rev-vdW-DF2 gives Si₂Cl₆ adsorbate on the Si-terminated (011) surface of IrSi (axis setting b < a < c) precovered with 19.1 Ir atoms per nm² (1.57 nm² cell) (remark: the surface itself rearranges) a d(Cl_ads–Ir_surf), shortest of 2.55 Å, a maximum Cl-Si bond length within the adsorbate of 2.09 Å and an internal Si-Si bond length of the adsorbate of 2.36 Å.